Q: What does r2SCAN meta-GGA give for InGa₂N₃ in Cmc2₁?
A: The crystallographic density D_x is 6.50 g/cc, the formation energy ΔE_cp relative to the most competing phases is 12 meV atom⁻¹ and the cohesive energy is 4.20 eV/atom.

Q: What does r2SCAN+D4 give for Bi₂GeSe₄ in R3m?
A: The crystallographic density D_x is 6.93 g/cc and the formation energy ΔE_cp relative to the most competing phases is 45 meV atom⁻¹.